* Ba1 O6 V3 (Immm): r2SCAN (remark: the magnetic order is undecided) net magnetic moment 0.40 μB/atom
* forsterite (Mg2SiO4) (Pnma), (010) facet: r2SCAN semilocal ionisation energy 7.04 eV, semilocal electron affinity 1.38 eV